Simulation summary

When the point defect Cu_i in LuYAl2O6 in P21/m, monoclinic is calculated with the study of a defect (r2SCAN, against HSE06's band edges), the ΔHf of the defect at EF = E_VBM + Eg/2 in its most favorable growth limit is 6.31 eV and the E_f(Cu_i) at EF = E_VBM + Eg/2 with μ_Cu at its elemental value is 6.31 eV. We ran the study of a defect (r2SCAN, against HSE06's band edges) on the point defect H_i in orthorhombic barium metasilicate and found that its ΔHf of the defect at EF = E_VBM + Eg/2 in its most favorable growth limit is 0.93 eV. When the point defect H_i in HgBe7Te8 in C2, monoclinic is calculated with the study of a defect (r2SCAN+rVV10, against HSE06's band edges), the ΔHf of the defect at EF = E_VBM + Eg/2 in its most favorable growth limit is 1.68 eV. When In on Cd's site in CuCd2GaS4 in I-42m is calculated with the study of a defect (r2SCAN, against HSE06's band edges), the ΔHf of the defect at EF = E_VBM + Eg/2 in its most favorable growth limit is -0.14 eV.